DFT results

Cs2Mg(SeO3)2 [R-3m] was studied in DFT (r2SCAN), where its field gradient Vzz (Cs) equals -3.81 ×10²¹ V/m², its field gradient's asymmetry (Cs) equals 0.00, its quadrupole coupling size (Cs) equals 0.316 MHz, its highest NQR line (Cs) equals 0.068 MHz, its field gradient Vzz (Mg) equals -0.038 ×10²¹ V/m² and its field gradient's asymmetry (Mg) equals 0.00.
Cs6H4S [Cmcm] was studied in hybrid DFT (HSE06), where its calculated band gap equals 3.35 eV.
Within hybrid DFT (HSE06), LaPS [Pnma] is found to have a calculated band gap of 0.73 eV.
Within DFT (r2SCAN), ScZr2Fe4Ge4 [Immm] is found to have an electrons per atom (filled shells, Sc 3d) of 1.9, a band centre from the Fermi level (filled shells, Sc 3d) of -2.16 eV, an electrons per atom (filled shells, Zr 4d) of 3.2, a band centre from the Fermi level (filled shells, Zr 4d) of -2.44 eV, an electrons per atom (filled shells, Fe 3d) of 6.8 and a band centre from the Fermi level (filled shells, Fe 3d) of -2.62 eV.
Within DFT (r2SCAN), Sc4Ga3 [R-3] is found to have an elastic constant (C11) of 152 GPa, an elastic constant (C12) of 55.8 GPa, an elastic constant (C13) of 40.7 GPa, an elastic constant (C33) of 139 GPa, an elastic constant (C44) of 37.2 GPa and an elastic constant (C14) of -9.2 GPa.
Na2SrMg(PO4)2 [C2/c] was studied in DFT (r2SCAN), where its elastic constant (C11) equals 155 GPa, its elastic constant (C12) equals 69.5 GPa, its elastic constant (C13) equals 40.3 GPa, its elastic constant (C22) equals 187 GPa, its elastic constant (C23) equals 52.0 GPa and its elastic constant (C33) equals 155 GPa.
Within r²SCAN+rVV10, C4H6S3 [P21/c] is found to have a mean Bader basin volume (C) of 9.4 Å³, a mean Bader basin volume (H) of 6.1 Å³ and a mean Bader basin volume (S) of 26.8 Å³.
Within hybrid DFT (HSE06), PbBi2CdO6 [R3] is found to have a calculated band gap of 2.94 eV.
Within DFT (r2SCAN), BiInTa2O8 [P-1] is found to have a hydrostatic bulk modulus of 146 GPa.
Sc5IrIn4 [P4/mmm] was studied in DFT (r2SCAN), where its elastic constant (C11) equals 125 GPa, its elastic constant (C12) equals 52.0 GPa, its elastic constant (C13) equals 62.8 GPa, its elastic constant (C33) equals 121 GPa, its elastic constant (C44) equals 63.5 GPa and its elastic constant (C66) equals 52.0 GPa.
Within r²SCAN with spin–orbit coupling, Cr3GaC [Pm-3m] is found to have a spin magnetisation of 1.39 T.
Within hybrid DFT (HSE06), K3Pm2TmSe6 [C2/m] (remark: 4f levels left out) is found to have a calculated band gap of 2.67 eV.
Within r²SCAN+rVV10 shifted to the HSE06 gap, Lu2CI2 [P-3m1] is found to have a calculated onset above band gap of 0.73 eV, an onset of direct absorption at 10 per μm of 1.80 eV, a direct absorption at 589 nm of 20 per μm and an efficiency of an ideal solar cell 0.5 μm thick by direct absorption of 13.7 %.
Na2InCrF8 [Cmmm] was studied in r²SCAN+U, where its mean Bader basin volume (Na) equals 7.8 Å³, its mean Bader basin volume (In) equals 11.9 Å³, its mean Bader basin volume (Cr) equals 7.7 Å³ and its mean Bader basin volume (F) equals 15.6 Å³.
Within DFT (r2SCAN), barium cadmium niobate [P-3m1] is found to have a nearest neighbours (Nb–O) of 1.91 Å, a nearest neighbours (Cd–O) of 2.25 Å and a nearest neighbours (Ba–O) of 2.91 Å.
Within DFT (r2SCAN), Ca2Zn3Si [Fmmm] is found to have a plasma frequency of 3.39 eV, a rms Fermi velocity of 4.19 ×10⁵ m/s, a resistivity times mean free path of 20.0 ×10⁻¹⁶ Ω m², a lowest plasma frequency of 3.21 eV, a highest plasma frequency of 3.52 eV and a resistivity times mean free path along best axis of 18.1 ×10⁻¹⁶ Ω m².